C2 O1 Ti4 (space group C2/m), (001) slab, 4.6 Å slab; BEEF-vdW; average DOS within approximately ±0.2 eV of the Fermi level: 0.711 states/eV per atom
cesium lanthanum lutetium sulfide (Cs2LaLuS4) (space group P-3m1), neutral O_i, 32-atom host supercell, chemical potentials taken from the elemental phases; PBEsol; E_form: -1.04 eV
Co-Pt-Ni-Cu compound Co2PtNiCu4 (space group P3m1), (11-20) slab, 5.1 Å slab; r2SCAN; mean nearest-neighbour (NN) spacing: 2.406 Å; film thickness measured between the outermost atomic centers: 4.199 Å; shortest interatomic distance: 2.303 Å
Cs4 H1 I1 Te1 (space group I4mm), neutral Te_I, 35-atom host supercell, chemical potentials taken from the elemental phases; PBEsol; E_form: 2.14 eV
Sr4CaO5 (space group I4/m); SCAN+rVV10 (remark: doubtful: it includes the strain energy of another functional's geometry); E_form: -3.12 eV atom⁻¹
C1 N1 Nb2 (space group P-6m2); HSE06; average DOS within approximately ±0.4 eV of the Fermi level: 0.394 states/eV per atom
As5 Bi1 Y6 (space group C2/m); vdW-DF3-opt2; average DOS within approximately ±0.4 eV of the Fermi level: 0.144 states/eV per atom
P1 S1 Y1 Zn1 (space group R-3m); rVV10; conduction-band effective mass: 0.16 m₀
GaAl3As2P2 (space group Pm), neutral Ga vacancy, 32-atom cell, from the pure elements; PET-OMat-S (machine-learned potential); E_form: 4.39 eV
ordered GaAs0.8Sb0.2 (space group I-4m2), (100) slab, 8.1 Å slab; HISS; calculated band gap: 1.58 eV
ScBiO4 (space group P2/c); PBEsol; volume: 12.6 Å³ per atom
ordered Zr0.2Ti0.8 (space group I4/m), (001) slab, 8.3 Å slab; HSE06; vacuum work function: 3.87 eV